DFT results

ωB97M-V//ωB97X-D3(BJ) gives gaseous AlH2(NEtMe2) (name: (ethyldimethylamine)dihydridoaluminium) a cation relaxation energy (E$_{relaxed}$ − E$_{neutral}$ geometry) of -0.98 eV.
r²SCAN+rVV10//rev-vdW-DF2 predicts that the reaction TiI4* + Si* → TiI3* + SiI* on Si-terminated C49-TiSi2(021) (axes a < c < b) (remark: the same calculation in rev-vdW-DF2 missed its lab check; the surface itself rearranges) has an activation energy E$_{a}$ (reference: reactants adsorbed separately) of 0.42 eV.
HSE06 on r²SCAN geometries gives an O atom (bonded to 1 In, 1 Ga and 1 Zn; 2.33 Å from the defect) at interstitial H (charge -1; as a hydroxyl; nearest metals Zn at 2.4 Å, Zn at 2.4 Å, Ga at 2.7 Å, In at 3.0 Å and Zn at 3.4 Å) in a-InGaZnO$_{4}$ (low density, 5.24 g/cc) (remark: such values missed their lab check; a learned potential made the glass; metals trap two of the electrons, and in HSE06 such forms are almost never as stable as charge +1; includes a lasting rearrangement of the glass) a ¹⁷O C_Q of -4.48 MHz.
CCSD(T)//ωB97X-D3(BJ) gives dissociative electron capture by gaseous ReF$_{4}$ to give ReF$_{3}$ + F⁻ (remark: not checked against measurements) a thermochemical threshold E$_{th}$(0 K) of 1.26 eV.
scalar-relativistic LDA gives a pair of neutral Tc and Cd atoms in vacuum (vs. E$_{cm}$, classical scattering on the repulsive part of V(r), lowest state found) (remark: not checked against measurements) a σ$_{m}$ at 100 eV of 5.03 Å², a σ$_{m}$ at 300 eV of 3.19 Å², a σ$_{m}$ at 1000 eV of 1.83 Å² and a σ$_{m}$ at 3000 eV of 1.00 Å².
r²SCAN on PBEsol geometries predicts that an interstitial fluorine atom at a ⟨100⟩-type edge dislocation in molybdenum (Mo) [Im$\bar{3}$m] (dislocation with b = ⟨100⟩ lying along ⟨011⟩ in the (011) slip plane, defect–image distance 8.9 Å along the line) (remark: this method missed its lab check in other metals) has a defect–dislocation interaction energy, with attraction counted as positive of 4.13 eV.
scalar-relativistic CCSD(T) gives an isolated pair of neutral He and Cr atoms (lowest electronic state found, head-on collision, by centre-of-mass energy) (remark: not checked against measurements) a distance of closest approach at 1 eV of 1.651 Å, a distance of closest approach at 3 eV of 1.339 Å, a distance of closest approach at 10 eV of 1.049 Å, a distance of closest approach at 30 eV of 0.803 Å, a distance of closest approach at 100 eV of 0.543 Å and a distance of closest approach at 300 eV of 0.3659 Å.
r²SCAN+rVV10 predicts that an inhibitor layer of butanal (bound by butanal → C4H7O* + ½ H2) on clean TiN(100) surface (1.78 nm² supercell, coverage of 0.6 molecules/nm²) has a fraction of the surface shadowed by the molecules' van der Waals spheres of 0.15, a diameter of the largest opening between the molecules of 11.8 Å and an average elevation of the molecules' outermost atoms above the surface of 5.2 Å.
r²SCAN+rVV10 on rev-vdW-DF2 geometries gives an ordered monolayer of the thiol C12H26S (R-SH → RS* + ½ H2, R = dodecyl) on clean Cu(111) (coverage 5.21 molecules nm⁻², 2 per surface cell) (remark: not checked against measurements) a bare-substrate work function of 4.95 eV.
HSE06 (relaxed in HSE06) gives O-site Cl in amorphous In-Ga mixed oxide ([In]:[Ga] = 1:1) (O site originally coordinated by Ga (2.02 Å) and three In (2.09, 2.17 and 2.33 Å)) (remark: a learned potential made the glass; not checked against measurements; one site in one model) an incorporation energy of ½Cl$_{2}$ into the O vacancy (initial charge 0, final charge +1, Fermi energy at the CBM, negative if exothermic) of -0.66 eV and an incorporation energy of ½Cl$_{2}$ into the O vacancy (initial charge +2, final charge +1, Fermi energy at the CBM, negative if exothermic) of -2.22 eV.
ωB97M-V//r²SCAN+rVV10 gives the reaction [C2H3O2]* + Hf(NEtMe)4 → NEtMe* + [C2H3O2]Hf(NEtMe)3* (Hf(NEtMe)4 = tetrakis(ethylmethylamido)hafnium) at a full inhibitor layer of acetic acid (bound by AcOH + OH* → C2H3O2* + H2O; 6.7 per nm²), less one molecule per cell, on a-HfO$_{2}$ with a surface OH coverage of 6.7 per nm² (simulation cell cross-section 1.19 nm²) (remark: not checked against measurements; an unconfirmed saddle; crowded by its periodic images; one patch of a glass that a learned potential made) an energy barrier with respect to the adsorbed state of 1.83 eV.
DD-PBE0 on r²SCAN+rVV10 geometries gives an anatase-type TiO$_{2}$–SiO$_{2}$ superlattice with (001) stacking (alternating blocks of 3 and 1 cation layers, unstressed cell, SG C2) (remark: not checked against measurements) a theoretical band gap of 3.69 eV.
ωB97M-V/C-PCM//B3LYP-D4 with no outer waters gives the ligand substitution reaction [Ru(H$_{2}$O)$_{6}$]³⁺ + C$_{2}$H$_{3}$N$_{3}$ → [Ru(C$_{2}$H$_{3}$N$_{3}$)(H$_{2}$O)$_{5}$]³⁺ + H$_{2}$O in water (ligand, in any protonation state: 1,2,3-triazole) (remark: the same calculation in ωB97M-V/SMD missed its lab check) a binding constant expressed as log10 K at 25 °C of 12.6.
HSE06 on r²SCAN geometries predicts that a Ga atom (neighbours O at 1.84, 1.85 and 1.85 Å; H at 1.54 Å; nearest metal Zn at 2.90 Å; 1.54 Å from the defect) at an O vacancy holding one H (charge -1; as H on metal; the missing O was bonded to 1 In and 2 Ga; nearest metals Ga at 1.5 Å, In at 1.6 Å, Ga at 2.3 Å, Ga at 3.3 Å and Zn at 3.6 Å) in amorphous indium gallium zinc oxide with an atomic ratio of In:Ga:Zn = 1:4:1 (remark: such values missed their lab check; a learned potential made the glass; metals trap two of the electrons, and in HSE06 such forms are almost never as stable as charge +1) has a ⁷¹Ga quadrupolar coupling constant C_Q of 24.2 MHz and a η (EFG) of 0.88.
B2GP-PLYP-D3(BJ)//ωB97X-D3(BJ) gives the gas-phase dissociation CF2Br2 → CF2Br + Br (remark: not checked against measurements) a bond strength (BDE, 0 K) of 2.64 eV.
r²SCAN+rVV10 predicts that a free-standing (100) film of 6 cation layers cut from rutile (P42/mnm) TiO2 (at -2% biaxial strain, bare) (remark: this method missed its lab check) has a relative change in interlayer spacing from the bulk value for cation layers 1 and 2 (layer 1 at the surface, mean of the two faces) of -3.5 %, a relative change in interlayer spacing from the bulk value for cation layers 2 and 3 (layer 1 at the surface, mean of the two faces) of 2.2 % and a relative change in interlayer spacing from the bulk value for cation layers 3 and 4 (layer 1 at the surface, mean of the two faces) of -1.4 %.
rev-vdW-DF2 predicts that the SiF$_{2}$CH$_{3}$* ⟶ CH$_{3}$* + SiF$_{2}$* dissociation on the mixed Ru/Si-terminated (110) facet of RuSi (CsCl type) (remark: this method missed its lab check) has an activation energy from the adsorbed reactant of 0.98 eV.
LAK on r²SCAN geometries gives a Zn atom (bonded to 4 O; 3.46 Å from the defect) at an O vacancy (charge 0; the missing O was bonded to 2 In and 2 Zn; nearest metals Zn at 1.6 Å, In at 2.0 Å, Zn at 2.2 Å, In at 2.6 Å and Zn at 2.7 Å) in a-InZnO (In:Zn = 1:3) (remark: such values missed their lab check; a learned potential made the glass; it may ionize in a larger cell) a zinc-67 quadrupolar coupling C_Q of 20.8 MHz.
rev-vdW-DF2 gives CH$_{3}$CCH adsorbed on the Rh(111) surface (remark: this method missed its lab check) an energy of adsorption (negative = exothermic) of -2.83 eV and an E$_{f}$ (vs. CH$_{4}$(g), H$_{2}$(g)) of 2.00 eV.
scalar-relativistic r²SCAN predicts that a pair of neutral W and Ir atoms in vacuum (ΔE = E$_{pair}$ − ΣE_atom, lowest electronic state identified) (remark: not checked against measurements; lacks spin-orbit coupling, which matters here) has an interaction energy at a separation of 1.1 Å of 171.3 eV, an interaction energy at a separation of 1.2 Å of 102.6 eV, an interaction energy at a separation of 1.3 Å of 60.29 eV, an interaction energy at a separation of 1.4 Å of 34.03 eV, an interaction energy at a separation of 1.5 Å of 17.81 eV and an interaction energy at a separation of 1.6 Å of 7.875 eV.
r²SCAN+rVV10 predicts that one N2 molecule in amorphous hydrogenated carbon (a-C:H) containing 36 at.% hydrogen (C$_{96}$H$_{54}$ model) (one cell's bottleneck, TS, ring atoms: 21 C, center to nearest atom of undisturbed glass: 1.34 Å, shortest contact: N–H 2.03 Å) (remark: the glass is a bond-switching model; for the intact gas, which may also react with the glass) has a highest harmonic vibrational wavenumber of the guest in the rigid glass of 2450 cm⁻¹, a 2nd highest harmonic vibrational wavenumber of the guest in the rigid glass of 310 cm⁻¹, a rigid-host harmonic frequency ω of guest mode 3 (in descending order of frequency) of 260 cm⁻¹, an ω$_{harm}$ of the guest (4th highest mode, fixed host) of 170 cm⁻¹ and an ω$_{harm}$ of the guest (5th highest mode, fixed host) of 160 cm⁻¹.
DD-RSH-CAM predicts that As$_{Be}$ in wurtzite beryllia has a most positive stable charge of 3 e and a lowest charge state that is stable of -5 e.
optB88-vdW//rev-vdW-DF2 predicts that CH$_{2}$CH* -> C$_{2}$H$_{2}$* + H* on PtSi(011) with Si termination, in the b < a < c setting (remark: not checked against measurements) has a reaction energy relative to isolated adsorbed species, without coadsorbate interactions of 0.00 eV.
rev-vdW-DF2 predicts that NbCl$_{5}$ on unpassivated, bare Co(0001) (non-dissociative adsorption, θ = 1.19 nm⁻²) has a shortest Nb(adsorbate)-Co(surface) bond length of 2.40 Å.
DD-r²SCAN gives a substitutional technetium impurity at the gallium site in β-Ga2O3 (ground-state configuration in each charge state) (remark: not checked against measurements) an Ω$_{rel}$ at q = 0 of 5.0 Å³.
ωB97M-V//ωB97X-D3(BJ) predicts that the dissociation of gaseous MoCl(CO)$_{4}$ into MoCl(CO)$_{3}$ and CO (remark: not checked against measurements) has a bond strength (BDE, 0 K) of 0.96 eV.
scalar-relativistic r²SCAN gives an isolated pair of neutral O and Bi atoms (lowest electronic state found, head-on collision, by centre-of-mass energy) (remark: not checked against measurements) a distance of closest approach at 300 eV of 0.731 Å, a distance of closest approach at 1000 eV of 0.511 Å and a distance of closest approach at 3000 eV of 0.343 Å.
optB88-vdW//rev-vdW-DF2 gives SiH$_{3}$CH$_{3}$* -> SiH$_{2}$CH$_{3}$* + H* on IrSi(011) with Si termination, in the b < a < c setting (remark: the same calculation in rev-vdW-DF2 missed its lab check; the saddle has no imaginary mode on a rigid slab; it probably has a faster way to split; the saddle is mainly another motion than the bond's breaking) an activation energy from the adsorbed reactant of 0.04 eV and an apparent activation energy relative to the gas-phase reactant of -0.37 eV.
PBEsol ΔSCF on r²SCAN geometries predicts that the (Zn$_{i}$–N$_{O}$) defect complex in zincite (zinc(II) oxide) (charge +1, atom: O with 5 Zn at 2.01 to 2.32 Å, 2.3 Å from the defect) (remark: such values missed their lab check) has an O 1s XPS chemical shift relative to the defect-free host of 0.53 eV.
HSE06 ΔSCF on r²SCAN geometries gives a Ga atom (with a share of the trapped electrons; neighbours O at 1.86, 1.93 and 1.95 Å; nearest metal Ga at 2.50 Å; 1.68 Å from the defect) at an O vacancy (charge 0; the missing O was bonded to 2 Ga and 1 Zn; nearest metals Ga at 1.3 Å, Ga at 1.7 Å, Zn at 2.3 Å, Ga at 3.1 Å and Zn at 3.1 Å) in amorphous indium gallium zinc oxide with an atomic ratio of In:Ga:Zn = 1:3:6 (remark: not checked against measurements; a learned potential made the glass) a Ga 2p chemical shift in binding energy, referenced to the average of all Ga sites in the defect-free film of -0.37 eV.
r²SCAN+rVV10 predicts that the reaction Si-N + H2O → Si-OH + H-N of one molecule with one Si-N bond in amorphous SiOCN with 11% H (modelled as Si40O40N18C10H14) (at one 1.68 Å bond picked for a low transition state, with the attacked Si bonded to 3 O and 1 N, and the leaving N to 1 H and 2 Si at angles of 118° and 125° to the bond) (remark: the glass is a bond-switching model; the attacked bond doesn't fully break) has a theoretical HOMO–LUMO gap of the transition-state cell at Γ of 4.71 eV and a theoretical HOMO–LUMO gap of the product cell at Γ of 4.73 eV.
HSE06 ΔSCF on r²SCAN+rVV10 geometries gives an N atom (in C6H18HfN3; bonded to 2 C and Hf; one of 2 alike) of the adsorbed product of the step O-Hf(NEtMe)3* + NH3 → O-Hf(NH2)(NEtMe)2* + HNEtMe (earlier: Hf(NEtMe)4 binds at O-H and loses NEtMe as HNEtMe) on α-cristobalite SiO$_{2}$(101) surface with 4.9 single silanol groups per nm² (θ = 0.61 nm⁻²) (remark: its lab check passed, but had no case like this; the product may have lower forms) a N 1s binding energy (referenced to the vacuum level of the adsorbate-free surface, calibrated to one measured line) of 402.89 eV.